First-principles data

| formula | system | functional | remark | result |
|---|---|---|---|---|
| hydroxylated monoclinic ZrO2(-111), with 4.5 bridging OH per nm², carrying the product of O-H* + MoO2Cl2 → O-MoO2Cl* + HCl | reaction MoO2Cl* + H2 → MoHOCl(OH)*, lateral cell area 1.33 nm², under 10 Pa of gas | transition-state theory on HSE06-D3(BJ)//r2SCAN+rVV10 | not checked against measurements; the precursor's own reaction is doubtful; with estimated vibrations | log10 of the first-order rate constant for reaction of the adsorbed species, in s⁻¹, at 250 °C -4.5 |
| AlN(0001) with OH (θ = 3/4) and H2O (θ = 1/4) coadsorbed on separate top-layer Al atoms | surface O atom (bonded to H and Al, and to Hf of the adsorbate; donating an H bond to Cl; 0.1 Å below the adsorbate-free surface's top heavy atom; one of 3 alike) beside intact adsorbed HfCl4, surface coverage 1.00 nm⁻² | PBEsol ΔSCF on r2SCAN+rVV10 geometries | its lab check passed, but had no case like this; the slab has an unscreened polarization field; the surface is metastable, as it has a lower form; the slab's own field lowers the top's lines by roughly 0.55 eV against the substrate's; at best metastable, as a reacted form is lower; a bond of the surface opens | O 1s XPS peak position on a binding-energy scale zeroed at the adsorbate-free surface's vacuum level and calibrated with one measured line 536.51 eV |